## Ru(CH2CHCHCH2)(CO)3(ads) → Ru(CH2CHCHCH)(CO)3(ads) + H(ads) on the Ru(0001) surface
harmonic transition-state theory on r2SCAN+rVV10//rev-vdW-DF2 results
remark: the same calculation in rev-vdW-DF2 missed its lab check on barriers
log10(k_f/s⁻¹) at 200 °C: 11.2
log10(k_f/s⁻¹) at 300 °C: 11.5
log10(k_f/s⁻¹) at 400 °C: 11.8
lg(k_rev/s⁻¹) at 300 °C, site-normalised, unit coverages: 7.3
common logarithm of the reaction probability per molecule striking the surface from the gas at 300 °C: 0.0